[DFT-PBEsol] Br1 F2 K1 Pb1(100) (Cmcm), 8.9 Å thick film: calculated smallest valence-to-conduction band gap at the same k-point = 3.973 eV
[DFT-HSE06] Al2 As1 Sb1(11-20) (P3m1), 6.3 Å thick film: calculated smallest valence-to-conduction band gap at the same k-point = 1.307 eV
[DFT-HSE06] Ge3 Se1 Sn2 Te4(100) (Imm2), 8.4 Å thick film: calculated smallest valence-to-conduction band gap at the same k-point = 0.670 eV
[DFT-HSE06] Al3 As5 B1 Ga1(100) (Imm2), 3.9 Å thick film: calculated smallest valence-to-conduction band gap at the same k-point = 2.093 eV
[HISS] Cu2O3 (Fdd2), (010) surface, 8.9 Å film: calculated smallest valence-to-conduction band gap at the same k-point = 2.147 eV
[DFT-r2SCAN] Ca5 O6 Zn1(010) (C2/m), 5.0 Å thick film: calculated smallest valence-to-conduction band gap at the same k-point = 1.504 eV
[DFT-HSE06] Cd2 Pb1 Se4 Zn1(010) (Cm), 10.6 Å thick film: calculated smallest valence-to-conduction band gap at the same k-point = 1.825 eV
[HISS] Ca3SnSe4, (110) film, about 12 Å thick ({100} on the underlying cubic axes), with Mg for the outermost Ca: calculated smallest valence-to-conduction band gap at the same k-point = 1.985 eV